Simulation summary

ordered W0.5Mo0.5Se1.5Te0.5, nanosheet | optB88-vdW (remark: doubtful) | CBM depth below vacuum 4.27 eV
bismuth telluride, nanosheet | DFT-LDA | CBM depth below vacuum 4.57 eV
TiSn3S8, nanosheet, lattice parameters set to ZrSn3S8 values | r2SCAN meta-GGA | CBM depth below vacuum 6.03 eV
ordered In0.5Ga0.5Se, nanosheet | GGA-PBE (remark: doubtful) | CBM depth below vacuum 4.42 eV
ordered Hf0.5Ti0.5SSe, nanosheet, uniaxial strain ε_xx = +2.4%, x ∥ shortest lattice vector | PBEsol+SOC | CBM depth below vacuum 5.44 eV
cobalt(II) bromide, nanosheet, uniaxial strain of +2.4% parallel to the shortest primitive vector, no Poisson relaxation | optB88-vdW | CBM depth below vacuum 5.97 eV
BiSbSeTe2, nanosheet, uniaxial strain ε_yy = +3.2%, y in-plane and ⊥ shortest lattice vector | GGA-PBEsol | CBM depth below vacuum 4.87 eV
BiSbSe2Te, sheet | HSE06@PBE | CBM depth below vacuum 4.65 eV